Boltzmann equation in r2SCAN, with Lu's mass set to 65.4 gives LuZnAsO (P4/nmm) (temperature: 300, mass of: Lu, mass: 65.4) an average lattice thermal conductivity at 300 K (BTE, r2SCAN) with the atomic mass of one element changed of 4.70 W/mK, a lattice thermal conductivity along the most conductive direction at 300 K (BTE, r2SCAN, atomic mass of one element changed) of 5.67 W/mK, a lattice thermal conductivity along the least conductive direction at 300 K (BTE, r2SCAN, one element's atomic mass modified) of 2.76 W/mK, a ratio of maximum to minimum directional lattice thermal conductivity at 300 K from the Boltzmann transport equation with r2SCAN and an altered atomic mass for one element of 2.06, an isotopically pure average lattice thermal conductivity at 300 K (r2SCAN, BTE, one element's mass changed) of 4.72 W/mK and a mean relative phonon linewidth at 300 K (BTE, r2SCAN, one element's mass changed) of 2.99 %.